| Compound | Space group | Theory | Volume by a learned potential, on a structure that it relaxed and DFT didn't [Å³ per atom] | Formation energy by a learned potential, on a structure that it relaxed and DFT didn't [eV per atom] | Energy above rivals by a learned potential, on a structure that it relaxed and DFT didn't [meV per atom] |
|---|---|---|---|---|---|
| PdPbAs | F-43m | a learned potential, on a structure that the potential relaxed and DFT didn't | 21.52 | -0.122 | 188 |
| Li4AlSi2 | P-4m2 | a learned potential, on a structure that the potential relaxed and DFT didn't | 15.37 | -0.189 | 88 |